DFT results

When Zn(C2H5)(acac) adsorbed on Co(0001) (acac: acetylacetonate) is calculated with optB88-vdW//rev-vdW-DF2 (remark: the same calculation in rev-vdW-DF2 missed its lab check; a bond is so stretched that an adsorbate may be little more than its pieces; some starts fell apart, so it may be short-lived), the adsorption energy (negative if bound) is -1.67 eV and the formation energy (against Zn(s), CH4(g), H2O(g) and H2(g)) is 5.11 eV.

We ran ωB97M-V//PBE0-D3(BJ) on the gas-phase reaction GeCl3(OCH2CF3) → GeCl3 + OCH2CF3 (remark: not checked against measurements) and found that its bond dissociation enthalpy at 298 K is 349.9 kJ/mol, its Gibbs energy of reaction at 298 K and 1 bar is 292 kJ/mol, its Gibbs energy of reaction at 500 K and 1 bar is 251 kJ/mol and its Gibbs energy of reaction at 700 K and 1 bar is 209 kJ/mol.

We ran binary-encounter-Bethe (BEB) theory on Hartree-Fock orbitals with an ωB97M-V threshold on gaseous SbO2 (name: antimony dioxide) (remark: not checked against measurements) and found that its peak total electron-impact ionization cross section is 6.03 Å² and its electron energy at the peak of the ionization cross section is 82 eV.

We ran LC-ωPBE-D3(BJ)/SMD//B3LYP-D4 on Al–O bond cleavage by HF in the aluminum silicate cluster model Al(OH)2(H2O)-OSi(OH)3 in aqueous solution (3 further explicit waters, etchant at 1 mol/L, a path on which the metal first binds the new group) (remark: this method missed its lab check; includes the metal's uptake of water; the metal may hold too few waters; forms with a further bridge, which can be much lower, were left out) and found that its Gibbs energy of the reactant complex relative to the separated reactants (25 °C) is -10.8 kJ/mol, its Gibbs energy of the first transition state relative to the separated reactants (Al-F forms and H transfer, 25 °C) is 16.5 kJ/mol, its Gibbs energy of the first intermediate relative to the separated reactants (with the bond whole and a new group other than water on the metal, 25 °C) is -43.9 kJ/mol, its Gibbs energy of the second transition state relative to the separated reactants (H transfer, 25 °C) is -11.7 kJ/mol, its Gibbs energy of the second intermediate relative to the separated reactants (with the bond whole and a new group other than water on the metal, 25 °C) is -21.3 kJ/mol and its Gibbs energy of the third transition state relative to the separated reactants (Al-O breaks, 25 °C) is 0.1 kJ/mol.